Calculated properties

Calculations on the elementary step RuCl2(CO)3* → RuCl2(CO)2* + CO* on Ru(0001) at an Cl precoverage of 3.9 nm⁻² (lateral cell area: 1.02 nm²) with rev-vdW-DF2 (remark: the saddle has no imaginary mode on a rigid slab; the layer rearranges into a higher form than its reference, and a lower one may exist) yield a Ru-C distance in the transition state (breaking bond) of 2.88 Å, a net Bader charge on the adsorbate in the transition state of -1.15 e and a zero-point correction to the forward barrier of -0.02 eV.
With rev-vdW-DF2, we obtain for the reaction Ru(tmm)(CO)3* → Ru(CO)3* + tmm* on Al-terminated RuAl(100) precovered with 5.0 C2H5 per nm² (1.61 nm² cell, tmm: trimethylenemethane) (remark: DFT didn't follow the whole path) a Ru-C distance in the transition state (breaking bond) of 2.22 Å, a magnitude of the transition state's imaginary frequency (rigid slab) of 52 cm-1, a net Bader charge on the adsorbate in the transition state of -1.76 e and a zero-point correction to the forward barrier of -0.05 eV.